[r²SCAN with HSE06 band edges] tetragonal perovskite TiBaO3, interstitial C (remark: the perfect host is probably unstable at 0 K; a charge may not be stable; a lower state may be missing): lowest stable charge = -2 e
[DD-RSH-CAM] β-SiC, Hf replacing C: lowest stable charge = 0.00 e
[r²SCAN with HSE06 band edges] Si2ON2 (Cmc21), Pb on Si's site (remark: a charge may not be stable; a further charge may be stable; the carriers may be the host's own): lowest stable charge = -4 e
[HSE06] wurtzite CdS (P6_3mc, No. 186), interstitial N (remark: a lower state may be missing; this method missed its lab check): lowest stable charge = -1 e